First-principles data

Crystal; Space group; System; Functional; Result
Cd₂OS; I4̄2d, tetragonal; -; r2SCAN; "max. thickness-shear k² 11.6 %; thin-film piezo coefficient e31f (max.) 0.70 C/m²; highest figure of merit for piezoelectric energy harvesting 4.8 GPa"
PX-phase lead(II) titanate; -; CB electrons; r2SCAN + SOC; "thermopower S with 1e+18 carriers/cm³ at 600 K -616 uV/K; thermopower S with 1e+19 carriers/cm³ at 600 K -418 uV/K; thermopower S with 1e+20 carriers/cm³ at 600 K -226 uV/K; thermopower S with 1e+21 carriers/cm³ at 600 K -58 uV/K"